Computed values

crystal & space group & case & theory & remark & mean electron effective mass [m_e] \\
\hline
monoclinic Ge$_{2}$Hg$_{3}$K$_{2}$Se$_{8}$ & C2, No. 5 & - & PBE+D3(BJ) & - & 0.28 \\
Ga4NP3 & P-4m2 & +4.5% shear strain between [100] and [001] & rev-vdW-DF2 & - & 0.07 \\
rhombohedral Ga$_{3}$InO$_{8}$Zn$_{2}$ & R$\bar{3}$m, No. 166 & - & PBEsol & - & 0.22 \\
orthorhombic KO$_{6}$ScSn$_{2}$ & Amm2, No. 38 & - & TPSS & - & 0.24 \\
Mo$_{2}$O$_{8}$Zr & - & freestanding sheet, +3.2% in-plane uniaxial strain perpendicular to the shortest lattice vector & PBEsol & - & 0.62 \\
monoclinic GeSi$_{3}$ & Cm, No. 8 & ε_[100] = +0.75%, uniaxial & GFN1-xTB (tight binding) & - & 0.38 \\
In2GaAlO6 & P-6m2 & - & PBEsol+D3(BJ) & - & 0.21 \\
orthorhombic GeO$_{8}$Si$_{2}$Sn & Immm, No. 71 & ε_[100] = -2%, uniaxial & r2SCAN & - & 0.35 \\
orthorhombic CCaO$_{3}$ & Pnma, No. 62 & biaxially strained by +1.6% in the (001) plane, cell otherwise fixed & r2SCAN & - & 1.35 \\
In2Al2S3Se & Pm & +0.75% biaxial strain in the (010) plane & LDA & - & 0.35 \\
orthorhombic Al$_{2}$O$_{5}$Sn & Cmcm, No. 63 & (001)-plane biaxial strain: +0.8% & PBEsol & - & 0.37 \\
trigonal La$_{2}$O$_{2}$Se & P$\bar{3}$m1, No. 164 & (10$\bar{1}$0)-plane biaxial strain: +0.5% & r2SCAN & doubtful & 0.90 \\
SnGeS2 & Pmc21 & - & PBE & - & 0.33 \\
tetragonal CaO$_{4}$Sn$_{2}$Zn & P4mm, No. 99 & - & PBE+D3(BJ) & doubtful & 0.71 \\
monoclinic O$_{6}$Si$_{2}$Sn & C2, No. 5 & constrained to the GeSi$_{2}$O$_{6}$ lattice & LDA & - & 0.51 \\
YGaN2 & P3m1 & - & PBE & - & 0.16 \\